{"formula": "trigonal Mg₂ZnO₃", "sg": "P3̄m1", "case": "+1.2% biaxial strain in the (0001) plane", "xc": "rigid-ion Morse (force field)", "E_strained − E_unstrained [meV atom⁻¹]": 2.942, "mean biaxial stress (tension positive) [GPa]": 4.114}
{"formula": "hexagonal BiTeCl", "sg": "P6₃mc", "case": "+4.5% biaxial strain in the (0001) plane", "xc": "PET-OMat-S+D3(BJ) (machine-learned potential)", "E_strained − E_unstrained [meV atom⁻¹]": 19.76, "mean biaxial stress (tension positive) [GPa]": 1.922}
{"formula": "TiRuO3", "sg": "R3c", "case": "+1% uniaxial strain along [0001]", "xc": "PBEsol", "E_strained − E_unstrained [meV atom⁻¹]": 0.584, "uniaxial stress (tension positive) [GPa]": 1.911}
{"formula": "cubic NbCo₂", "sg": "Fd3̄m", "case": "+1% biaxial strain in the (111) plane", "xc": "PET-OMat-S (machine-learned potential)", "E_strained − E_unstrained [meV atom⁻¹]": 3.152, "mean biaxial stress (tension positive) [GPa]": 3.857}
{"formula": "α-Ge₃N₄", "case": "+2% biaxial strain in the (0001) plane", "xc": "PET-OMat-S (machine-learned potential)", "E_strained − E_unstrained [meV atom⁻¹]": 10.51, "mean biaxial stress (tension positive) [GPa]": 6.492}
{"formula": "monoclinic ScAl₂N₃", "sg": "Cm", "case": "-1.2% uniaxial strain along [100]", "xc": "PBE", "E_strained − E_unstrained [meV atom⁻¹]": 1.062, "uniaxial stress (tension positive) [GPa]": -2.295}
{"formula": "monoclinic Na₂CO₃", "case": "+2% biaxial strain in the (010) plane, other dimensions held", "xc": "PBEsol", "E_strained − E_unstrained [meV atom⁻¹]": 2.260, "mean biaxial stress (tension positive) [GPa]": 1.840}
{"formula": "rhombohedral InGaPSb", "sg": "R3m", "case": "-1.5% biaxial strain in the (0001) plane, other dimensions held", "xc": "r2SCAN+D3(BJ)-ATM", "E_strained − E_unstrained [meV atom⁻¹]": 5.646, "mean biaxial stress (tension positive) [GPa]": -2.291}
{"formula": "rhombohedral CdCl₂", "sg": "R3̄m", "case": "+1.5% uniaxial strain along [1-100], other dimensions held", "xc": "PET-OMat-S+D3(BJ) (machine-learned potential)", "E_strained − E_unstrained [meV atom⁻¹]": 0.890, "uniaxial stress (tension positive) [GPa]": 0.751}
{"formula": "cubic GeSn₅N₈", "sg": "F4̄3m", "case": "+1.5% uniaxial strain along [001]", "xc": "PBEsol", "E_strained − E_unstrained [meV atom⁻¹]": 1.709, "uniaxial stress (tension positive) [GPa]": 3.019}
{"formula": "zinc-blende GaAs", "case": "+1% biaxial strain in the (110) plane", "xc": "bond-order (force field)", "E_strained − E_unstrained [meV atom⁻¹]": 2.079, "mean biaxial stress (tension positive) [GPa]": 1.453}
{"formula": "HfSiC2", "sg": "P63mc", "case": "+1.6% biaxial strain in the (0001) plane", "xc": "PBEsol", "remark": "doubtful", "E_strained − E_unstrained [meV atom⁻¹]": 5.386}
{"formula": "trigonal Ti₂Si₃C₅", "sg": "P3m1", "case": "-1% uniaxial strain along [0001]", "xc": "LDA", "E_strained − E_unstrained [meV atom⁻¹]": 1.103, "uniaxial stress (tension positive) [GPa]": -3.178}
{"formula": "tetragonal SrPbHfTiO₆", "sg": "I4̄", "case": "-1% biaxial strain in the (100) plane", "xc": "PBE", "E_strained − E_unstrained [meV atom⁻¹]": 2.656, "mean biaxial stress (tension positive) [GPa]": -3.314}
{"formula": "monoclinic Ga₂AlN₃", "sg": "Cm", "case": "-0.75% biaxial strain in the (001) plane", "xc": "MACE-MPA-0 (machine-learned potential)", "E_strained − E_unstrained [meV atom⁻¹]": 1.276, "mean biaxial stress (tension positive) [GPa]": -2.423}
{"formula": "monoclinic WO₃", "sg": "P2₁/c", "case": "+1% biaxial strain in the (001) plane", "xc": "PBEsol", "E_strained − E_unstrained [meV atom⁻¹]": 0.678, "mean biaxial stress (tension positive) [GPa]": 1.067}
{"formula": "MoS2", "case": "sheet, -0.8% uniaxial strain in its plane, at right angles to a shortest lattice vector", "xc": "REBO (force field)", "E_strained − E_unstrained [meV atom⁻¹]": 0.818, "in-plane uniaxial stress (+ tensile, − compressive) [N/m]": -1.131}
{"formula": "Sn2Si4CGe5", "sg": "P1", "case": "+1.5% shear strain between [001] and [010]", "xc": "r2SCAN", "E_strained − E_unstrained [meV atom⁻¹]": 0.838, "σ_shear [GPa]": 0.845}
{"formula": "α-Li₂O", "case": "+2% biaxial strain in the (111) plane, other dimensions held", "xc": "PBE", "E_strained − E_unstrained [meV atom⁻¹]": 3.858, "mean biaxial stress (tension positive) [GPa]": 3.451}
{"formula": "rhombohedral SnSi₇C₈", "sg": "R3m", "case": "+6.75% shear strain between [11-20] and [1-100]", "xc": "PET-MAD-S 1.6 (machine-learned potential)", "E_strained − E_unstrained [meV atom⁻¹]": 27.05, "σ_shear [GPa]": 11.79}
{"formula": "stannite-type Cu₂CdSnS₄", "case": "+1.2% biaxial strain in the (001) plane", "xc": "r2SCAN", "E_strained − E_unstrained [meV atom⁻¹]": 1.292, "mean biaxial stress (tension positive) [GPa]": 0.869}
{"formula": "monoclinic GePb₃C₃Sn", "sg": "Pm", "case": "+1% biaxial strain in the (100) plane", "xc": "MACE-MPA-0 (machine-learned potential)", "E_strained − E_unstrained [meV atom⁻¹]": 1.817, "mean biaxial stress (tension positive) [GPa]": 1.357}
{"formula": "BiSbSe₃", "case": "2D sheet, -1% uniaxial strain along a shortest lattice vector", "xc": "PBE", "E_strained − E_unstrained [meV atom⁻¹]": 0.613, "in-plane uniaxial stress (+ tensile, − compressive) [N/m]": -0.647}
{"formula": "PtS2", "sg": "P-3m1", "case": "+1% uniaxial strain along [1-100]", "xc": "PBE+D3(BJ)", "E_strained − E_unstrained [meV atom⁻¹]": 0.931, "uniaxial stress (tension positive) [GPa]": 1.764}